First-principles data

[r2SCAN+rVV10] CaPt(OH)6 (space group R3): density ρ = 4.46 g/cm^3, energy above the lowest-energy combination of other phases = 20 meV per atom, cohesive energy = 4.15 eV atom⁻¹
[r²SCAN] Na2MgGeS4 (space group I-4): volume = 23.8 Å^3/atom
[r²SCAN] NaAuCd (space group Pnma): net spin moment = 0.00 Bohr magnetons per atom
[r²SCAN] NaRuO3 (space group Pnma): volume = 10.6 Å^3/atom
[r²SCAN] calcium yttrium aluminate (space group I4mm): volume = 11.2 Å^3/atom
[r2SCAN+rVV10] CsLiZn2Br6 (space group I4/mcm): B0 = 11 GPa
[r²SCAN] Y3Co2Ge3 (space group Cmcm): density ρ = 6.54 g/cm^3, energy above the lowest-energy combination of other phases = 6 meV per atom, cohesive energy = 4.91 eV atom⁻¹, DOS at the Fermi level = 0.32 per eV per atom
[r2SCAN+rVV10] thorium(IV) oxide (space group P-62m): E_f = -4.08 eV atom⁻¹ [experiment: ThO2 (fluorite, Fm-3m): formation enthalpy = -1226.4 kJ/mol (298 K, combustion calorimetry)]
[r²SCAN] KAlTe2 (space group I4/mcm): calculated band gap Eg = 2.16 eV
[r2SCAN+rVV10] GdWO3N (space group Cc): net spin moment = 0.00 Bohr magnetons per atom
[r²SCAN] HfTiNi6 (space group P-6m2): net spin moment = 0.00 Bohr magnetons per atom
[HSE06] KInTe2 (space group I4/mcm): calculated lowest direct bandgap = 2.07 eV, density ρ = 4.79 g/cm^3